{"formula": "hafnium titanium nitride HfTi2N", "sg": "Cmmm", "xc": "r2SCAN", "ρph(300 K) along the best-conducting direction (r2SCAN) [μΩ-cm]": 17.81}
{"formula": "Ba3Rh(CN)3", "sg": "P63/m", "xc": "AMSET without the carriers' screening of phonons (r2SCAN's bands fitted to HSE06's, with spin-orbit coupling)", "polar optical phonon (POP) fraction of intrinsic hole scattering at 600 K [%]": 97, "AMSET peak σS² along the most favorable axis divided by σS² along the least favorable axis at equal p-type doping and 600 K": 7.7, "maximum p-type power factor along the best axis at 600 K from AMSET [μW/(cm K²)]": 10.8, "σ (p = 10¹⁹ cm⁻³, 600 K, AMSET) [S/cm]": 2, "μh (p = 10¹⁹ cm⁻³, 600 K, AMSET) [cm2/V·s]": 1}
{"formula": "rock-salt LaSb", "sg": "Fm-3m", "xc": "r2SCAN+rVV10", "net magnetic moment μ [μB/atom]": 0.0}
{"formula": "hafnium nickel phosphide Hf4NiP", "sg": "I422", "xc": "r2SCAN", "square root of the Fermi-surface average of v_F² [10⁵ m/s]": 2.34}
{"formula": "AsTeS2", "sg": "P1", "xc": "HSE06", "calculated energy band gap [eV]": 1.5}
{"formula": "Sc-Mg-In compound ScMgIn", "sg": "P63/mmc", "xc": "r2SCAN", "theoretical density [g/cm^3]": 4.62, "energy above the convex hull of competing phases [meV per atom]": -2, "E_coh [eV atom⁻¹]": 3.10, "density of states at the Fermi level [per eV per atom]": 0.20}
{"formula": "MgMo2O4", "sg": "Fd-3m", "xc": "r2SCAN+U", "min ω_opt(Γ) [cm^-1]": 151}
{"formula": "SnS2 (stannic sulfide)", "sg": "R-3m", "xc": "a photodiode's simulation (drift-diffusion, with HSE06's gap and AMSET on r2SCAN's bands)", "photodiode f_3dB [GHz]": 3.34, "bandwidth × quantum efficiency [GHz]": 3.34, "photocurrent density at saturation [A/cm²]": 251.2, "quantum efficiency η at λ = 355 nm [%]": 100}
{"formula": "bismuth cobalt iron oxide Bi5CoFe4O15", "sg": "P1", "xc": "r2SCAN+U", "shear modulus [GPa]": 31, "elastic modulus [GPa]": 81}
{"formula": "Ga2TeSe2", "sg": "I41md", "xc": "r2SCAN", "theoretical density [g/cm^3]": 4.84, "energy above the convex hull of competing phases [meV per atom]": -18, "E_coh [eV atom⁻¹]": 3.22}
{"formula": "CuPt-ordered GaAlAs2", "xc": "HSE06+D3", "net magnetic moment μ [μB/atom]": 0.0}
{"formula": "InI (indium monoiodide)", "sg": "Cmcm", "xc": "r2SCAN+rVV10", "heat of formation [eV atom⁻¹]": -0.5, "experiment": "formation enthalpy -27.8 kcal/mol (298 K)"}